First-principles data

- high-pressure orthorhombic FeP4(110), 8.9 Å thick: TASK computed band gap 1.04 eV; vs expt.: bulk FeP4 (monoclinic, P21/c): band gap = 0.32 eV (300 K, thermal gap, twice the resistivity activation energy, resistivity vs temperature)
- triclinic CaPdGa11 (P-1), neutral vacant Ga site (10-fold site), 26 atoms/cell: r2SCAN density of states within about 0.4 eV of the Fermi level 0.327 states/eV per atom
- hexagonal Rh2Al5 (P63/mmc), Mg substituting for Rh (12-fold site), 1 out of 8: PBEsol density of states within about 0.4 eV of the Fermi level 0.261 states/eV per atom
- monoclinic HfNbNiGe2 (C2/m), W substituting for Hf, 1 out of 6: r2SCAN+SOC (remark: doubtful: it includes the strain energy of another functional's geometry) substitution energy 2.59 eV
- tetragonal HfRhNiZn(100) (I-4m2), 10.1 Å thick: AM05 density of states within about 0.2 eV of the Fermi level 0.566 states/eV per atom
- rhombohedral Ga4N3P (R3m): PBEsol formation energy -0.34 eV/atom
- LiLa2FeO6 (R-3), Bi substituting for Fe, 1 in 4: r2SCAN (remark: not the ground state) computed widest gap near the Fermi level 1.394 eV, computed gap between filled and empty levels 1.394 eV
- tetragonal CaTi2Ir2 (I4/mmm): r2SCAN+SOC density of states within about 0.2 eV of the Fermi level 0.686 states/eV per atom
- V2MnRu3 (P4/mmm), (110) surface, 8.5 Å film: PBEsol+DMFT (remark: not the ground state) largest lasting moment of a d shell in the paramagnet 3.839 μB, largest instantaneous moment of a d shell 3.958 μB
- monoclinic In2ZrF6(010) (C2/m), 11.6 Å thick: HSE12s computed band gap 3.77 eV
- trigonal MgZnO2 (P3m1), In substituting for Mg (site 2 of 3), 1 out of 9: mBJ computed gap between filled and empty levels 0.000 eV
- Ge9Si5 (Imm2): GFN1-xTB (tight binding) computed gap between filled and empty levels 0.190 eV